Crystal  Symmetry  Functional  Remark  Result
La2Pd2O7  Fd-3m  DFT (r2SCAN)  -  highest lattice vibrational frequency 592 1/cm; frequency of the highest longitudinal optical (LO) mode at the Γ point 587 1/cm; mean phonon frequency 334 1/cm; Debye temp. (from avg. phonon frequency) 640 K; width of the widest forbidden frequency range between phonon bands 66 1/cm; ZPVE 62.0 meV atom⁻¹
monoclinic Sr2TiIrO6  C2/m  DFT (r2SCAN)  may be too low, without LO-TO splitting  highest lattice vibrational frequency 813 1/cm
tetragonal SrZnSbF  P4/nmm  DFT (r2SCAN)  may be too low, without LO-TO splitting  highest lattice vibrational frequency 316 1/cm
La3Ir3O11  Pn-3  DFT (r2SCAN)  may be too low, without LO-TO splitting  highest lattice vibrational frequency 642 1/cm